LDA + Landauer transport predicts that the B20 CoSi(001) / 7.8 F atoms per nm² / B20 CoSi(001) junction (listed from the bottom up, close-packed rows parallel) (remark: the same calculation in r2SCAN missed its lab check on sharp joins of pure metals; an idealized interface; sensitive to the cell, as the crystal has few channels; its magnetic state is unsure) has a RA_↑ of 118 fΩ m² and a spin-resolved specific resistance (spin down) of 86.3 fΩ m². r2SCAN-D4/SMD//B3LYP-D4 gives the aqueous cleavage of the Al-N bond of Al(OH)2(H2O)-NHAl(OH)2(H2O) (a cluster model of AlN) by water (helped by NH3) (3 further explicit waters, etchant at 1 mol/L, hydrolysis) (remark: this method missed its lab check; the metal has fewer neighbors than in many solids, so may react far more easily than its film; the metal may hold too few waters; ωB97M-V's barriers on metals are below measured ones; forms with a further bridge, which can be much lower, were left out) a free energy of activation ΔG_act (25 °C, max. rise from reactants or any prior minimum) of 46.8 kJ/mol and a log10 of the per-bond transition state theory rate in s⁻¹ at 25 °C in 1 M etchant of 4.6. scalar-relativistic LDA gives a free pair of neutral hydrogen and gallium atoms (for the lowest-energy unrestricted determinant found) (remark: unlike r2SCAN's) a net number of unpaired electrons at 0.6 Å of 0.00. r2SCAN gives an O atom (bonded to 1 In, 1 Ga and 2 Zn; 2.77 Å from the defect) at an O vacancy holding one H (charge +1; as H on metal; the missing O was bonded to 1 In, 1 Ga and 2 Zn; nearest metals Ga at 1.9 Å, Zn at 2.3 Å, Zn at 2.4 Å, In at 2.5 Å and Zn at 3.2 Å) in InGaZnO₄ in the amorphous phase (remark: such values missed their lab check; a learned potential made the glass) a ¹⁷O quadrupolar coupling constant C_Q of 1.62 MHz and a quadrupolar asymmetry parameter ηQ of 0.67. r2SCAN+rVV10 predicts that the ligand transfer O* + SiF4 → O-SiF3* + F*, which hands F to a top Mo atom (originally bonded to 6 O) on bare α-MoO3(010) (1.29 nm² cell) (remark: the slab may be too thin) has a zero-point vibrational energy correction to the barrier from the adsorbed state of 0.00 eV, a ZPE correction to the transition-state energy (vs. separated reactants) of 0.02 eV, a ZPE contribution to the adsorption energy of the unreacted adsorbed state of 0.02 eV and a zero-point correction to ΔEr, infinitely separated reactants to product of 0.04 eV. rev-vdW-DF2//PBE0-D3(BJ) gives the gas-phase reaction Al(CH2CHCH2)(N(CH3)2)2 → AlH(CH2CHCH2)(N(CH3)2) + CH3NCH2 (remark: not checked against measurements) a 298 K enthalpy of reaction of 153.5 kJ/mol. r2SCAN predicts that an O atom (bonded to 4 In; 3.32 Å from the defect) at an O vacancy (charge 0; the missing O was bonded to 3 In; nearest metals In at 1.9 Å, In at 2.4 Å, In at 3.1 Å, In at 3.7 Å and In at 3.8 Å) in amorphous In2O3 (remark: such values missed their lab check; a learned potential made the glass; the structure isn't a minimum in HSE06; it may ionize in a larger cell; includes a lasting rearrangement of the glass) has a ¹⁷O quadrupolar coupling constant C_Q of -2.41 MHz and a quadrupolar asymmetry parameter ηQ of 0.52. rev-vdW-DF2 gives SiBrCl₂ adsorbed on the Si-terminated (112) surface of tetragonal WSi₂ (remark: some starts fell apart, so it may be short-lived) a q_ads (Bader) of -0.29 e, a work function change upon adsorption at one adsorbate per 1.24 nm² of 0.37 eV and a highest unscaled harmonic adsorbate frequency ω_max of 535 cm-1. r2SCAN+rVV10 predicts that (Zn, Zr)-codoped w-AlN with Zn on 16.7% and Zr on 16.7% of cation sites ((0001) epitaxial film, -2% biaxial strain, alloy modeled by one Al₃₂Zn₈Zr₈N₄₈ SQS) (remark: this method missed its lab check) has an ion-clamped dielectric constant perpendicular to c of 5.24 and a high-frequency dielectric constant parallel to the c axis of 5.44. ωB97X-D3(BJ) predicts that the oxidative addition (OA) saddle point of the gas-phase reaction RhCl(PF₃)₂ + CH₃CH₂I → Rh(C₂H₅)ClI(PF₃)₂ (singlet pathway) has a length of the breaking C–I bond of 2.62 angstrom, a Mayer bond order (MBO) of the C–I bond being broken of 0.48, a forming Rh–C bond length of 2.43 angstrom, a Mayer's bond order for the nascent rhodium-carbon bond of 0.48, a forming Rh–I bond length of 2.56 angstrom and a Mayer's bond order for the nascent rhodium-iodine bond of 0.81. r2SCAN+rVV10 predicts that polar orthorhombic HfO₂ (space group 29) with cation-site Ba at 3.12% and compensating O vacancies on 1.56% of the O sublattice ((001)-oriented film at +2% epitaxial strain, biaxial, one Hf₃₁BaO₆₃ special quasirandom structure, uniform switching through the t-phase) (remark: the tetragonal structure is no minimum here, so the path may pass by others) has a volume per cation at the transition state of 34.58 Å3 and a calculated electronic band gap (at the transition state) of 4.64 eV. ωB97X-D3(BJ) predicts that gaseous CrBr (name: chromium monobromide) has a Hirshfeld atomic charge of Cr of 0.37 e, a Hirshfeld atomic charge of Br of -0.37 e, a Hirshfeld spin population on the Cr atom of 4.92 and a Hirshfeld spin population on the Br atom of 0.08. r2SCAN+rVV10 predicts that one gallium atom on free-standing graphene with a double vacancy whose 4 edge atoms are replaced by oxygen (adsorption minimum, periodically repeated 70-atom sheet) has an adatom-side work function of 3.50 eV. optB88-vdW//r2SCAN+rVV10 gives the reaction RuO4 → RuO3* + O* at a full inhibitor layer of pivalic acid (bound by tBuCOOH → C5H9O2* + ½ H2; 3.8 per nm²) on Ru (0001), bare (1.57 nm² periodic slab model) (remark: not checked against measurements; the inhibitors move aside, over an unknown barrier) a reaction energy from the separated reactants to the adsorbed products of -4.93 eV. transition-state theory on ωB97M(2)//PBE0-D3(BJ) predicts that the gas-phase reaction SiH2Me2 + H2O → SiH2Me(OH) + CH4 (remark: not checked against measurements; the barrier from the reactants' complex may be much higher) has a log10 of the rate per molecule in s⁻¹ at a co-reactant partial pressure of 100 Pa and 200 °C of -18.8, a log10 of the rate per molecule in s⁻¹ at a co-reactant partial pressure of 100 Pa and 300 °C of -15.0 and a log10 of the rate per molecule in s⁻¹ at a co-reactant partial pressure of 100 Pa and 400 °C of -12.4. transition-state theory with Eckart tunneling on ωB97M-V//ωB97X-D3(BJ) gives the gas-phase abstraction Sc(MeCp)3 + H → Sc(cyclo[C(CH2)CHCHCHCH])(MeCp)2 + H2 (remark: not checked against measurements) a log10 of the high-pressure-limit rate constant (cm³ molecule⁻¹ s⁻¹) at 100 °C of -14.7, a log10 of the high-pressure-limit rate constant (cm³ molecule⁻¹ s⁻¹) at 200 °C of -13.9, a log10 of the high-pressure-limit rate constant (cm³ molecule⁻¹ s⁻¹) at 300 °C of -13.4 and a log10 of the high-pressure-limit rate constant (cm³ molecule⁻¹ s⁻¹) at 400 °C of -13.0. DD-r2SCAN gives substitutional Zn on the Al site in wurtzite aluminium nitride (P6₃mc) (total spin moment of 2 μB in the +1 charge state and 1 μB in the 0 charge state) (remark: such values missed their lab check) a Franck–Condon shift dFC in charge state +1, from the geometry of charge state 0 of 0.57 eV, a S (q = +1, from the q = 0 geometry) of 12, an effective vibrational energy ħΩ of the charge +1 state along the +1/0 configuration coordinate of 37 meV, a Franck–Condon shift dFC in charge state 0, from the geometry of charge state +1 of 0.74 eV, a S (q = 0, from the q = +1 geometry) of 13 and an effective vibrational energy ħΩ of the charge 0 state along the +1/0 configuration coordinate of 48 meV. PBE0-D3(BJ)//ωB97X-D3(BJ) predicts that the gas-phase dissociative ionization e⁻ + iBu → C3H6⁺ + CH3 + 2 e⁻ (parent molecule: isobutyl radical) (remark: not checked against measurements) has a 0 K thermochemical threshold energy of 10.43 eV. r2SCAN+rVV10 gives the band of the bend of SiH bonded to three Si (mixed with the bend of SiH bonded to Ge and two Si; one mode per cell) at the reacting site before the step SiH2Cl2(g) → SiHCl2* + H* (at two bonded surface atoms (bare Ge and bare Ge)) on Si(110) with adsorbed H covering the rest of the surface (slab model with a cell area of 1.3 nm²) a harmonic frequency of 638 cm-1. r2SCAN gives Bi:ZrO₂ in the antipolar Pbca phase, 18.8 cation% Bi, with compensating V_O on 4.69% of O sites (σ = 0, single SQS configuration, Zr₂₆Bi₆O₆₁) (remark: not checked against measurements) a min(apc, bpc, cpc) of 5.095 angstrom, an intermediate pseudo-cubic cell parameter of 5.194 angstrom and a longest edge of the pseudocubic cell of 5.353 angstrom. PBEsol on r2SCAN+rVV10 geometries predicts that a perovskite (CaTiO₃)_8 cell with Mg occupying 1 and Ta occupying 2 of the Ti positions (lowest-energy configuration found, zero stress, space group P1, pseudocubic axes with a ≤ b ≤ c) (remark: not checked against measurements) has a mean Born dynamical charge of magnesium in the a direction of 2.55 e, a site-averaged b-axis Born effective charge of magnesium of 2.54 e, an avg. Mg Born effective charge (BEC, cc component) of 2.69 e, a mean Born dynamical charge of tantalum in the a direction of 6.64 e, a site-averaged b-axis Born effective charge of tantalum of 6.68 e and an avg. Ta Born effective charge (BEC, cc component) of 7.74 e. scalar-relativistic CCSD(T) gives an isolated pair of neutral Ne and Cl atoms (lowest electronic state found, relative to the separate atoms) (remark: not checked against measurements; less sure, as one determinant describes the pair poorly) an energy relative to the separated atoms at R = 0.35 Å of 1117.3 eV. HSE06 + Boltzmann transport with a constant mean free path predicts that CaNiIn4 (Cmcm) (r2SCAN structure, axes a < c < b) (remark: the same calculation in r2SCAN missed its lab check) has a low-field Hall coefficient R0 for H ∥ a at T = 295 K of 1.18 ×10⁻¹⁰ m³/C, an ordinary Hall effect (OHE) coefficient in a weak b-axis magnetic field at 295 K (negative for electrons) of 1.22 ×10⁻¹⁰ m³/C, an ordinary weak-field Hall coefficient at 295 K with the field along the c axis (negative for electron-like carriers) of 3.92 ×10⁻¹⁰ m³/C and an ordinary RH at 295 K (low-field limit, directional average, negative if electron-like) of 2.10 ×10⁻¹⁰ m³/C. one-shot HSE06 on r2SCAN+rVV10 orbitals and geometries gives a free-standing HfO₂ slab (parent phase: antipolar orthorhombic Pbca, orientation: (210), cation layers: 7) (clean slab, indexed to a 10.0 × 5.2 × 5.0 Å bulk cell) (remark: not checked against measurements; the k-mesh can miss a band edge) an EA (bulk band edge, higher-vacuum-level surface) of 1.08 eV and an Eea relative to the bulk conduction-band edge (face with the lower vacuum energy) of 0.97 eV.